We ran GGA-PBE on MnP-type NiSi in Pnma (biaxially strained by -0.5% in the (100) plane) and found that its DOS within ~0.2 eV of EF is 0.287 states/eV per atom, its E_strain is 0.556 meV atom⁻¹ and its direction-averaged in-plane stress σip (positive for tension) is -1.440 GPa.
We ran PBE+D3(BJ) on CuO2 in Cmcm and found that its DOS within ~0.2 eV of EF is 0.742 states/eV per atom.
We ran GGA-PBEsol on hexagonal close-packed Os (+3% (11-20) biaxial strain, out-of-plane dimension fixed) and found that its DOS within ~0.2 eV of EF is 0.653 states/eV per atom, its mean Fermi speed is 7.420 10⁵ m/s, its E_strain is 77.94 meV atom⁻¹ and its direction-averaged in-plane stress σip (positive for tension) is 27.62 GPa.
When AlEr3N in Pm-3m is calculated with GGA-PBEsol, the DOS within ~0.2 eV of EF is 2.507 states/eV per atom, the near-EF spin polarization is -86.40 % and the maximum site-projected spin moment is 2.559 μ_B.
When LaFe2Si2 in I4/mmm (on the lattice of LaRu2Si2) is calculated with GGA-PBE, the DOS within ~0.2 eV of EF is 0.649 states/eV per atom, the direction-averaged Drude plasma frequency is 2.971 eV, the bare in-plane plasma frequency ωp,ab is 2.455 eV, the c-axis unscreened plasma energy is 3.797 eV, the directionally averaged resistivity–mean free path product is 18.61 10⁻¹⁶ Ω m² and the basal-plane ρλ is 26.99 10⁻¹⁶ Ω m².
When a sheet of MoReTe4 is calculated with DFT-LDA, the DOS within ~0.2 eV of EF is 0.365 states/eV per atom.
When CoPtRuTa in P4mm is calculated with GGA-PBE, the DOS within ~0.2 eV of EF is 1.041 states/eV per atom, the mean Fermi speed is 2.263 10⁵ m/s, the near-EF spin polarization is -2.64 %, the direction-averaged Drude plasma frequency is 4.080 eV, the bare in-plane plasma frequency ωp,ab is 4.298 eV and the c-axis unscreened plasma energy is 3.604 eV.
We ran MS2 on BiNbO6Pb2 in P4/mmm (at the lattice parameters of Ba2BiNbO6) and found that its DOS within ~0.2 eV of EF is 0.172 states/eV per atom.
We ran LAK on AsNb2P in Imm2 (remark: doubtful) and found that its DOS within ~0.2 eV of EF is 0.147 states/eV per atom.
We ran LAK on O6Pb2SbV in Amm2 (under uniaxial strain of +2% in the [010] direction) (remark: doubtful: the cells may be in different spin or electronic states, so their differences needn't come from the stated change) and found that its DOS within ~0.2 eV of EF is 0.190 states/eV per atom, its near-EF spin polarization is 77.87 % and its maximum site-projected spin moment is 1.510 μ_B.
When AlCo2Si2 in P-3m1 is calculated with PW91, the DOS within ~0.2 eV of EF is 0.301 states/eV per atom.
We ran GGA-PBEsol on HfTi2N3 in I4/mmm and found that its DOS within ~0.2 eV of EF is 0.361 states/eV per atom.